crystal & case & functional & remark & result \\
\hline
Mo_2 adsorbed on TMS-functionalized α-cristobalite SiO2(101) (2.4 O-TMS and 2.4 OH groups per nm²) & putative global minimum, unreacted with the surface & rev-vdW-DF2 & the same calculation in r2SCAN+rVV10 missed its lab check; may include a change of the surface itself; an atom lies within the surface; rests on an intact structure that is metastable against reacting with the surface & energy per metal atom referenced to the bulk phase of the metal 4.13 eV; average binding energy per atom of the supported cluster, free-atom reference (positive = bound) 2.63 eV \\
a 6-atom Co cluster on bare monoclinic HfO2(-111) & lowest form found, unreacted with the surface & rev-vdW-DF2 & the same calculation in r2SCAN+rVV10 missed its lab check; a cluster changed between flat and heaped in this method; the flat form isn't level & energy per metal atom referenced to the bulk phase of the metal 1.73 eV; average binding energy per atom of the supported cluster, free-atom reference (positive = bound) 3.44 eV; energy required to break up into separate 4- and 2-atom clusters on the surface 2.23 eV; energy required to break up into separate 3- and 3-atom clusters on the surface 2.12 eV \\
a 2-atom Rh cluster on bare Si(100), with buckled dimers (p(2×2)) & lowest form found, including any reaction with the surface & rev-vdW-DF2 & the same calculation in r2SCAN+rVV10 missed its lab check; it reacts with the surface, and a lower structure may well be missing & energy per metal atom referenced to the bulk phase of the metal 0.35 eV; average binding energy per atom of the supported cluster, free-atom reference (positive = bound) 5.76 eV \\
2-atom Au cluster on TiN(111) capped by 1 ML O occupying the N sites of the following layer & putative global minimum, unreacted with the surface & r2SCAN+rVV10 & this method missed its lab check; an idealized termination & energy per metal atom referenced to the bulk phase of the metal 2.08 eV; average binding energy per atom of the supported cluster, free-atom reference (positive = bound) 1.74 eV \\
a 5-atom Ti cluster on a free monolayer of MoS2, with one top S in 16 missing & lowest form found, unreacted with the surface & rev-vdW-DF2 & the same calculation in r2SCAN+rVV10 missed its lab check; rests on an intact structure that is metastable against reacting with the surface; the flat form isn't level & energy per metal atom referenced to the bulk phase of the metal 1.02 eV; average binding energy per atom of the supported cluster, free-atom reference (positive = bound) 4.36 eV \\
3-atom Pd cluster on bare NiSi(010), in the setting Pnma, whose b is the shortest axis & lowest-energy structure found, surface reactions included & RPBE & the same calculation in r2SCAN+rVV10 missed its lab check; may include a change of the surface itself; it reacts with the surface, and a lower structure may well be missing; this method wrongly makes the bulk metal magnetic; the thin slab distorts; the surface is metastable, as it has a lower form & energy per metal atom referenced to the bulk phase of the metal -1.03 eV \\
4-atom iridium nucleus on the clean RuO2(110) surface & putative global minimum, unreacted with the surface & r2SCAN+rVV10 & this method missed its lab check; the slab's magnetism may be an artefact & energy per metal atom referenced to the bulk phase of the metal 1.96 eV; average binding energy per atom of the supported cluster, free-atom reference (positive = bound) 5.62 eV \\
Ru_2 on α-Al2O3(0001) with 15.3 μ-OH per nm² (hydroxylated surface) & putative global minimum, unreacted with the surface & rev-vdW-DF2 & the same calculation in r2SCAN+rVV10 missed its lab check & energy per metal atom referenced to the bulk phase of the metal 4.43 eV; average binding energy per atom of the supported cluster, free-atom reference (positive = bound) 2.73 eV \\
4-atom Co cluster on bare β-Si3N4(0001) & putative global minimum, unreacted with the surface & r2SCAN+rVV10 & this method missed its lab check; the surface is metastable, as it has a lower form; the reference is hcp Co, though this method puts fcc lower & energy per metal atom referenced to the bulk phase of the metal 0.33 eV \\
W6 cluster adsorbed on monolayer WSe2 & putative global minimum, unreacted with the surface & rev-vdW-DF2 & the same calculation in r2SCAN+rVV10 missed its lab check & energy per metal atom referenced to the bulk phase of the metal 3.27 eV; average binding energy per atom of the supported cluster, free-atom reference (positive = bound) 5.46 eV; energy required to break up into separate 3- and 3-atom clusters on the surface 7.04 eV \\
Pd_2 cluster on the clean Ta-terminated θ-TaN(0001) surface & putative global minimum, unreacted with the surface & r2SCAN+rVV10 & this method missed its lab check; the program warned about an electronic state; the slab's magnetism may be an artefact; this method wrongly makes the bulk metal magnetic & energy per metal atom referenced to the bulk phase of the metal -0.94 eV \\